reduced-density amorphous InGaZnO₄ (ρ = 5.53 g cm⁻³), O atom (bonded to 3 In and 1 Zn; 3.63 Å from the defect) at interstitial H (charge +1; as a hydroxyl; nearest metals Zn at 2.5 Å, In at 2.6 Å, In at 2.6 Å, In at 2.7 Å and Ga at 2.9 Å) / HSE06 on r2SCAN geometries (remark: such values missed their lab check; a learned potential made the glass) / ¹⁷O quadrupolar coupling constant C_Q: -3.07 MHz